First-principles data

r²SCAN+rVV10 predicts that the (111) surface of Rb3NbTe2Se2 (Pnma) has a surface energy γ of 0.27 J m-2.